Computed values

Ba2As (space group Pnma), arsenic-site silicon, 1 in every 8 substituted
functional: r²SCAN
substitution energy: 1.8 eV

ordered Mg0.75Zn0.25O (space group P-43m), oxygen-site phosphorus, 1 in every 16 substituted
functional: MACE-MPA-0 (machine-learned potential)
substitution energy: 6.3 eV

Sn7Ge2Si5 (space group Imm2), tin-site gallium (site 6 of 7), 1 in every 14 substituted
functional: HSE
remark: doubtful: it includes the strain energy of another functional's geometry
substitution energy: -0.2 eV

Ag2Au (space group Fddd), silver-site copper (next to 8 Ag and 4 Au), 1 in every 16 substituted
functional: GGA-PBEsol
substitution energy: 0.3 eV

MgZn2O3 (space group P3m1), Ga substituting for Zn (site 4 of 4), 1 in 16
functional: rev-vdW-DF2
remark: doubtful: it includes the strain energy of another functional's geometry
substitution energy: -0.1 eV

Ti2HfSiO8 (space group Cmm2), titanium-site iron (site 2 of 2), 1 in every 4 substituted
functional: GGA-PBEsol
substitution energy: 6.1 eV

AlNb2C MAX phase, aluminum-site ruthenium, 1 in every 8 substituted
functional: r²SCAN
remark: doubtful
substitution energy: 1.6 eV

Pb3S2Te (space group P-1), I substituting for Te, 1 in 4
functional: PET-MAD-S 1.6 (machine-learned potential)
substitution energy: 0.0 eV

WTa4Te10 (space group Cm), tellurium-site bismuth (site 5 of 10), 1 in every 30 substituted
functional: MACE-MPA-0 (machine-learned potential)
remark: doubtful: it includes the strain energy of another functional's geometry
substitution energy: 1.3 eV

Mn4As6S3 (space group R3m), Ge substituting for As (site 2 of 4), 1 in 12
functional: r²SCAN
substitution energy: 0.4 eV

wolframite TaInO4, tantalum-site germanium, 1 in every 4 substituted
functional: r²SCAN
substitution energy: 7.4 eV

Nb3TiC2Sn2 (space group P3m1), tin-site arsenic (next to 6 Nb and 6 Sn), 1 in every 8 substituted
functional: MS-B86bl
remark: doubtful: it includes the strain energy of another functional's geometry
substitution energy: -0.2 eV